Simulation summary

- monoclinic Sb<sub>4</sub>SSe<sub>3</sub>Te<sub>2</sub> (space group Cm), free-standing 2D crystal, 1 monolayer: r2SCAN+D3(BJ) hole mass (harmonic mean over directions) 0.513 m_e